Computed values

PBEsol on HSE06 geometries gives the F(O)–Ta(Hf) complex in HfZrO₄ (Pc, No. 7) (polar orthorhombic phase, Hf and Zr in alternate (001) planes, charge -1, spin 1/2, on the O site with 2 Hf and 2 Zr at a mean 2.19 Å, about C1 symmetry, nucleus: Ta with 6 O at 1.99 to 2.42 Å and 1 Zr at 2.91 Å, part of the defect and with the most spin) (remark: transition-metal guests' couplings missed their lab check; this charge is never the stable one; the orbital term is left out, and may be large; the isotropic part lacks core polarization) an axial ¹⁸¹Ta hyperfine coupling b (A∥ = a + 2b) of 44.4 MHz.

DD-PBE0 on HSE06 geometries gives Taᵢ in zinc-blende GaAs (charge +1, spin 1, about C3v symmetry, nucleus: Ta with 4 Ga at 2.52 to 2.70 Å and 6 As at 2.83 to 2.89 Å, part of the defect and with the most spin) (remark: transition-metal guests' couplings missed their lab check; the orbital term is left out, and may be large; the isotropic part lacks core polarization) an axial ¹⁸¹Ta hyperfine coupling b (A∥ = a + 2b) of -18.0 MHz.